First-principles data

According to Boltzmann equation in r2SCAN, Zn2PbSiAs4 [I-4] has a r2SCAN BTE coherent share of κ_lat at 300 K of 0.81 %, a ratio of κL in the most conductive direction to that in the least conductive at 300 K (Boltzmann transport, r²SCAN) of 1.15, a lattice contribution to the thermal conductivity along the least conducting axis at 300 K, calculated by solving the BTE with the r²SCAN functional of 8.03 W/m·K, a mean ratio of phonon line width to phonon frequency at 300 K (DFT-BTE, r2SCAN) of 0.84 % and a directionally averaged lattice thermal conductivity κL at 300 K from the r2SCAN phonon BTE of 8.86 W/m·K. According to Boltzmann equation in r2SCAN+rVV10, BaCu2SnSe4 [Ama2] has a r2SCAN BTE coherent share of κ_lat at 300 K of 12.00 %, a ratio of κL in the most conductive direction to that in the least conductive at 300 K (Boltzmann transport, r²SCAN) of 1.43, a lattice contribution to the thermal conductivity along the least conducting axis at 300 K, calculated by solving the BTE with the r²SCAN functional of 1.08 W/m·K, a mean ratio of phonon line width to phonon frequency at 300 K (DFT-BTE, r2SCAN) of 4.60 %, a directionally averaged lattice thermal conductivity κL at 300 K from the r2SCAN phonon BTE of 1.32 W/m·K and a r²SCAN+rVV10 κl,avg at T = 300 K and grain size d = 20 nm of 0.577 W/m·K. At the Boltzmann equation in r2SCAN level, MgZnO2 [P3m1] shows a r2SCAN BTE coherent share of κ_lat at 300 K of 0.00 %, a ratio of κL in the most conductive direction to that in the least conductive at 300 K (Boltzmann transport, r²SCAN) of 1.42, a lattice contribution to the thermal conductivity along the least conducting axis at 300 K, calculated by solving the BTE with the r²SCAN functional of 36.11 W/m·K, a mean ratio of phonon line width to phonon frequency at 300 K (DFT-BTE, r2SCAN) of 0.90 %, a directionally averaged lattice thermal conductivity κL at 300 K from the r2SCAN phonon BTE of 46.27 W/m·K and a direction-averaged κL (r2SCAN, 300 K, 20 nm grains) of 12.3 W/m·K. At the Boltzmann equation in r2SCAN level, SrBiO3 [P21/c] shows a r2SCAN BTE coherent share of κ_lat at 300 K of 28.95 %, a ratio of κL in the most conductive direction to that in the least conductive at 300 K (Boltzmann transport, r²SCAN) of 1.09, a lattice contribution to the thermal conductivity along the least conducting axis at 300 K, calculated by solving the BTE with the r²SCAN functional of 1.82 W/m·K, a mean ratio of phonon line width to phonon frequency at 300 K (DFT-BTE, r2SCAN) of 5.59 % and a r²SCAN-calculated mean κph at 300 K of 1.9 W/m·K. According to Boltzmann equation in r2SCAN, mullite-type YMn2O5 has a r2SCAN BTE coherent share of κ_lat at 300 K of 3.57 % and a mean ratio of phonon line width to phonon frequency at 300 K (DFT-BTE, r2SCAN) of 1.09 %. At the Boltzmann equation in r2SCAN level, SrLaNiRuO6 [Pc] shows a r2SCAN BTE coherent share of κ_lat at 300 K of 10.00 % and a mean ratio of phonon line width to phonon frequency at 300 K (DFT-BTE, r2SCAN) of 2.50 %. At the Boltzmann equation in r2SCAN+rVV10 level, Ga2GeTe [I-42d] shows a r2SCAN BTE coherent share of κ_lat at 300 K of 1.45 %, a ratio of κL in the most conductive direction to that in the least conductive at 300 K (Boltzmann transport, r²SCAN) of 1.16, a lattice contribution to the thermal conductivity along the least conducting axis at 300 K, calculated by solving the BTE with the r²SCAN functional of 9.56 W/m·K, a mean ratio of phonon line width to phonon frequency at 300 K (DFT-BTE, r2SCAN) of 0.90 % and an average lattice thermal conductivity at 300 K (r2SCAN+rVV10) of 10.6 W/m·K. According to Boltzmann equation in r2SCAN, Ga3AlN4 [Pm] has a r2SCAN BTE coherent share of κ_lat at 300 K of 0.00 %, a ratio of κL in the most conductive direction to that in the least conductive at 300 K (Boltzmann transport, r²SCAN) of 1.30, a lattice contribution to the thermal conductivity along the least conducting axis at 300 K, calculated by solving the BTE with the r²SCAN functional of 126.53 W/m·K, a mean ratio of phonon line width to phonon frequency at 300 K (DFT-BTE, r2SCAN) of 0.30 % and a directionally averaged lattice thermal conductivity κL at 300 K from the r2SCAN phonon BTE of 141.30 W/m·K. According to Boltzmann equation in r2SCAN, MgCdSe2 [P-4m2] has a r2SCAN BTE coherent share of κ_lat at 300 K of 0.78 %, a ratio of κL in the most conductive direction to that in the least conductive at 300 K (Boltzmann transport, r²SCAN) of 1.21, a lattice contribution to the thermal conductivity along the least conducting axis at 300 K, calculated by solving the BTE with the r²SCAN functional of 6.63 W/m·K, a mean ratio of phonon line width to phonon frequency at 300 K (DFT-BTE, r2SCAN) of 1.11 % and a r²SCAN-calculated mean κph at 300 K of 7.6 W/m·K. At the Boltzmann equation in r2SCAN level, HfSi2O6 [C2/c] shows a r2SCAN BTE coherent share of κ_lat at 300 K of 2.73 %, a κph anisotropy (most conductive over least conductive direction) at T = 300 K in r2SCAN of 1.54, a κ_lat along the lowest-conductivity axis (T = 300 K, r²SCAN) of 8.86 W/m·K, an average frequency-normalised phonon broadening at 300 K at the r2SCAN level of 1.1 % and a directionally averaged lattice thermal conductivity κL at 300 K from the r2SCAN phonon BTE of 10.75 W/m·K. According to Boltzmann equation in r2SCAN+rVV10, ScInS3 [Cmc21] has a r2SCAN BTE coherent share of κ_lat at 300 K of 2.24 %, a ratio of κL in the most conductive direction to that in the least conductive at 300 K (Boltzmann transport, r²SCAN) of 6.01, a lattice contribution to the thermal conductivity along the least conducting axis at 300 K, calculated by solving the BTE with the r²SCAN functional of 1.39 W/m·K, a mean ratio of phonon line width to phonon frequency at 300 K (DFT-BTE, r2SCAN) of 1.80 % and a directionally averaged lattice thermal conductivity κL at 300 K from the r2SCAN phonon BTE of 5.23 W/m·K. At the Boltzmann equation in r2SCAN+rVV10 level, Ga2SnTe [I-42d] shows a r2SCAN BTE coherent share of κ_lat at 300 K of 1.65 %, a ratio of κL in the most conductive direction to that in the least conductive at 300 K (Boltzmann transport, r²SCAN) of 1.15, a lattice contribution to the thermal conductivity along the least conducting axis at 300 K, calculated by solving the BTE with the r²SCAN functional of 8.45 W/m·K, a mean ratio of phonon line width to phonon frequency at 300 K (DFT-BTE, r2SCAN) of 1.20 % and an average lattice thermal conductivity at 300 K (r2SCAN+rVV10) of 9.29 W/m·K. According to Boltzmann equation in r2SCAN, Na2GeSe3 [P21/c] has a r2SCAN BTE coherent share of κ_lat at 300 K of 25.16 %, a ratio of κL in the most conductive direction to that in the least conductive at 300 K (Boltzmann transport, r²SCAN) of 1.50, a lattice contribution to the thermal conductivity along the least conducting axis at 300 K, calculated by solving the BTE with the r²SCAN functional of 0.48 W/m·K, a mean ratio of phonon line width to phonon frequency at 300 K (DFT-BTE, r2SCAN) of 7.38 % and a directionally averaged lattice thermal conductivity κL at 300 K from the r2SCAN phonon BTE of 0.60 W/m·K. At the Boltzmann equation in r2SCAN+rVV10 level, Bi2ScSe4Cl [C2/m] shows a r2SCAN BTE coherent share of κ_lat at 300 K of 13.67 %, a ratio of κL in the most conductive direction to that in the least conductive at 300 K (Boltzmann transport, r²SCAN) of 2.96, a lattice contribution to the thermal conductivity along the least conducting axis at 300 K, calculated by solving the BTE with the r²SCAN functional of 0.55 W/m·K, a mean ratio of phonon line width to phonon frequency at 300 K (DFT-BTE, r2SCAN) of 3.83 % and a directionally averaged lattice thermal conductivity κL at 300 K from the r2SCAN phonon BTE of 1.02 W/m·K. According to Boltzmann equation in r2SCAN, lithium niobite (LiNbO2) has a r2SCAN BTE coherent share of κ_lat at 300 K of 0.75 %, a κph anisotropy (most conductive over least conductive direction) at T = 300 K in r2SCAN of 5.21, a κ_lat along the lowest-conductivity axis (T = 300 K, r²SCAN) of 5.34 W/m·K, an average frequency-normalised phonon broadening at 300 K at the r2SCAN level of 1.5 % and a directionally averaged lattice thermal conductivity κL at 300 K from the r2SCAN phonon BTE of 20.33 W/m·K. At the Boltzmann equation in r2SCAN+rVV10 level, Ge3As2P [C2/m] shows a r2SCAN BTE coherent share of κ_lat at 300 K of 0.00 %, a ratio of κL in the most conductive direction to that in the least conductive at 300 K (Boltzmann transport, r²SCAN) of 14.00, a lattice contribution to the thermal conductivity along the least conducting axis at 300 K, calculated by solving the BTE with the r²SCAN functional of 2.40 W/m·K, a mean ratio of phonon line width to phonon frequency at 300 K (DFT-BTE, r2SCAN) of 0.40 % and an average lattice thermal conductivity at 300 K (r2SCAN+rVV10) of 16.73 W/m·K.